Simulation summary

Boltzmann equation in r2SCAN+U predicts that double perovskite Sr2NiUO6 (remark: without scattering by spins) has a ratio of maximum to minimum directional lattice thermal conductivity at room temperature from the Boltzmann transport equation with r2SCAN+U of 1.13, a κ_lat along the lowest-conductivity axis (T = 300 K, BTE, r²SCAN+U) of 3.02 W/(m·K) and a directionally averaged κL at room temperature (BTE, r2SCAN+U) of 3.22 W/(m·K). Boltzmann equation in r2SCAN+U gives BaCrTeO6 [C2] (remark: without scattering by spins) a ratio of maximum to minimum directional lattice thermal conductivity at room temperature from the Boltzmann transport equation with r2SCAN+U of 1.78, a κ_lat along the lowest-conductivity axis (T = 300 K, BTE, r²SCAN+U) of 2.30 W/(m·K) and a mean phonon thermal conductivity κph at room temperature calculated using r2SCAN with a Hubbard U correction of 3.50 W/(m·K). Boltzmann equation in r2SCAN+U predicts that Cu2NiSiO5 [C2/m] (remark: without scattering by spins) has a ratio of maximum to minimum directional lattice thermal conductivity at room temperature from the Boltzmann transport equation with r2SCAN+U of 2.50, a κ_lat along the lowest-conductivity axis (T = 300 K, BTE, r²SCAN+U) of 4.40 W/(m·K) and a mean phonon thermal conductivity κph at room temperature calculated using r2SCAN with a Hubbard U correction of 7.07 W/(m·K). Boltzmann equation in r2SCAN+U gives CaMg14FeO16 [Pmmm] (remark: without scattering by spins) a ratio of maximum to minimum directional lattice thermal conductivity at room temperature from the Boltzmann transport equation with r2SCAN+U of 1.08, a κ_lat along the lowest-conductivity axis (T = 300 K, BTE, r²SCAN+U) of 20.20 W/(m·K) and a mean phonon thermal conductivity κph at room temperature calculated using r2SCAN with a Hubbard U correction of 21.16 W/(m·K). Boltzmann equation in r2SCAN+U predicts that ludwigite-type Cu2FeO2(BO3) (remark: without scattering by spins) has a ratio of maximum to minimum directional lattice thermal conductivity at room temperature from the Boltzmann transport equation with r2SCAN+U of 2.13, a κ_lat along the lowest-conductivity axis (T = 300 K, BTE, r²SCAN+U) of 4.38 W/(m·K), a directionally averaged κL at room temperature (BTE, r2SCAN+U) of 6.07 W/(m·K) and an average κ_lat (r2SCAN+U, 300 K, grain size 50 nm) of 4.1 W/(m·K). Boltzmann equation in r2SCAN+U predicts that MgNiGe2O6 [C2/c] (remark: without scattering by spins) has a ratio of maximum to minimum directional lattice thermal conductivity at room temperature from the Boltzmann transport equation with r2SCAN+U of 1.79, a κ_lat along the lowest-conductivity axis (T = 300 K, BTE, r²SCAN+U) of 10.79 W/(m·K), a directionally averaged κL at room temperature (BTE, r2SCAN+U) of 13.66 W/(m·K) and an average κ_lat (r2SCAN+U, 300 K, grain size 50 nm) of 5.9 W/(m·K). Boltzmann equation in r2SCAN+U predicts that rutile-type FeF2 (remark: without scattering by spins) has a ratio of maximum to minimum directional lattice thermal conductivity at room temperature from the Boltzmann transport equation with r2SCAN+U of 1.40, a κ_lat along the lowest-conductivity axis (T = 300 K, BTE, r²SCAN+U) of 8.05 W/(m·K) and a mean phonon thermal conductivity κph at room temperature calculated using r2SCAN with a Hubbard U correction of 9.11 W/(m·K). Boltzmann equation in r2SCAN+U predicts that InMoO3 [P-1] (remark: without scattering by spins) has a ratio of maximum to minimum directional lattice thermal conductivity at room temperature from the Boltzmann transport equation with r2SCAN+U of 1.89, a κ_lat along the lowest-conductivity axis (T = 300 K, BTE, r²SCAN+U) of 3.09 W/(m·K) and a mean phonon thermal conductivity κph at room temperature calculated using r2SCAN with a Hubbard U correction of 4.41 W/(m·K). Boltzmann equation in r2SCAN+U predicts that RaCaCu2O4 [P4/mmm] (remark: without scattering by spins) has a ratio of maximum to minimum directional lattice thermal conductivity at room temperature from the Boltzmann transport equation with r2SCAN+U of 2.58, a κ_lat along the lowest-conductivity axis (T = 300 K, BTE, r²SCAN+U) of 2.40 W/(m·K), a directionally averaged κL at room temperature (BTE, r2SCAN+U) of 4.91 W/(m·K) and an average κ_lat (r2SCAN+U, 300 K, grain size 50 nm) of 3.6 W/(m·K). Boltzmann equation in r2SCAN+U gives MgV5O12 [P1] (remark: without scattering by spins) a ratio of maximum to minimum directional lattice thermal conductivity at room temperature from the Boltzmann transport equation with r2SCAN+U of 1.51, a κ_lat along the lowest-conductivity axis (T = 300 K, BTE, r²SCAN+U) of 1.83 W/(m·K) and a mean phonon thermal conductivity κph at room temperature calculated using r2SCAN with a Hubbard U correction of 2.20 W/(m·K). Boltzmann equation in r2SCAN+U predicts that FeS2O6 [P-1] (remark: without scattering by spins) has a ratio of maximum to minimum directional lattice thermal conductivity at room temperature from the Boltzmann transport equation with r2SCAN+U of 1.57, a κ_lat along the lowest-conductivity axis (T = 300 K, BTE, r²SCAN+U) of 1.67 W/(m·K) and a mean phonon thermal conductivity κph at room temperature calculated using r2SCAN with a Hubbard U correction of 2.08 W/(m·K). In the lab, NiFe2O4 (inverse spinel, Fd-3m) shows a thermal conductivity of 3.8 W/(m K) (298 K, approximate value). Boltzmann equation in r2SCAN+U gives inverse spinel NiFe2O4 [Imma] (remark: without scattering by spins) a ratio of maximum to minimum directional lattice thermal conductivity at room temperature from the Boltzmann transport equation with r2SCAN+U of 1.08, a κ_lat along the lowest-conductivity axis (T = 300 K, BTE, r²SCAN+U) of 27.74 W/(m·K), a directionally averaged κL at room temperature (BTE, r2SCAN+U) of 29.00 W/(m·K) and an average κ_lat (r2SCAN+U, 300 K, grain size 20 nm) of 6.21 W/(m·K). Boltzmann equation in r2SCAN+U predicts that α-Cu3V2O8 (remark: without scattering by spins) has a ratio of maximum to minimum directional lattice thermal conductivity at room temperature from the Boltzmann transport equation with r2SCAN+U of 2.82, a κ_lat along the lowest-conductivity axis (T = 300 K, BTE, r²SCAN+U) of 1.44 W/(m·K), a directionally averaged κL at room temperature (BTE, r2SCAN+U) of 2.84 W/(m·K) and an average κ_lat (r2SCAN+U, 300 K, grain size 20 nm) of 1.91 W/(m·K). Boltzmann equation in r2SCAN+U predicts that wolframite NiWO4 (remark: without scattering by spins) has a ratio of maximum to minimum directional lattice thermal conductivity at room temperature from the Boltzmann transport equation with r2SCAN+U of 1.79, a κ_lat along the lowest-conductivity axis (T = 300 K, BTE, r²SCAN+U) of 6.89 W/(m·K) and a mean phonon thermal conductivity κph at room temperature calculated using r2SCAN with a Hubbard U correction of 9.22 W/(m·K). Boltzmann equation in r2SCAN+U gives GeVO(PO4) [P-1] (remark: without scattering by spins) a ratio of maximum to minimum directional lattice thermal conductivity at room temperature from the Boltzmann transport equation with r2SCAN+U of 1.46, a κ_lat along the lowest-conductivity axis (T = 300 K, BTE, r²SCAN+U) of 3.24 W/(m·K) and a mean phonon thermal conductivity κph at room temperature calculated using r2SCAN with a Hubbard U correction of 3.87 W/(m·K). Boltzmann equation in r2SCAN+U gives BiNiO4 [I41md] (remark: without scattering by spins) a ratio of maximum to minimum directional lattice thermal conductivity at room temperature from the Boltzmann transport equation with r2SCAN+U of 1.56, a κ_lat along the lowest-conductivity axis (T = 300 K, BTE, r²SCAN+U) of 6.53 W/(m·K) and a mean phonon thermal conductivity κph at room temperature calculated using r2SCAN with a Hubbard U correction of 7.74 W/(m·K).